Simulation summary

Heusler Au2ZrIn (space group No. 225), neutral V_Zr
functional: r²SCAN
change of the net moment by a vacancy: 0.00 μB

CuAlTeS (space group No. 9)
functional: HSE
calculated least direct gap: 2.49 eV
calculated band gap with spin-orbit coupling: 2.43 eV

A15 Ta3Sb (210) surface
functional: r2SCAN+rVV10
surface energy: 2.58 J/m2

Cu2WSe4 (space group I-42m), (001) surface
functional: r2SCAN+rVV10
surface energy: 0.17 J/m2

bismuth indium oxide (Bi3InO6) (space group No. 148), (11-20) facet
functional: r²SCAN
surface energy: 0.28 J/m2

CaSi2O5 (space group P-1)
functional: a learned potential, on slabs that it relaxed and DFT didn't
mean surface energy of the equilibrium shape, from slabs that a learned potential relaxed and DFT didn't: 1.17 J/m²
share of the equilibrium shape on its main form of face, from slabs that a learned potential relaxed and DFT didn't: 29 %
flatness of the equilibrium shape, from slabs that a learned potential relaxed and DFT didn't: 1.377
elongation of the equilibrium shape, from slabs that a learned potential relaxed and DFT didn't: 1.11
sphericity of the equilibrium shape, from slabs that a learned potential relaxed and DFT didn't: 0.89

CaZn7Te8O32 (001) surface (space group No. 5)
functional: r²SCAN
surface energy: 0.90 J/m2

niobium nitride (Nb4N5) (space group No. 87), Tc in dilute solid solution
functional: r²SCAN
heat of solution of Tc on Nb's site: 0.05 eV
heat of solution of Tc on Nb's site at saturation: 0.32 eV
change of volume by one atom of Tc on Nb's site: -1.3 Å³
binding energy of Tc on Nb's site with a vacancy: 0.21 eV